{"formula": "loss of one Cl atom from adsorbed AlClI₃ to the surface, forming AlI₃* and Cl*, on Al-terminated NiAl(100)", "xc": "rev-vdW-DF2", "d_TS(Al-Cl), breaking bond [Å]": 3.58, "absolute value of the transition-state imaginary frequency, frozen slab [1/cm]": 39, "total net Bader charge of the adsorbed species in the TS geometry [e]": -2.42, "ZPE correction to the forward barrier [eV]": -0.01}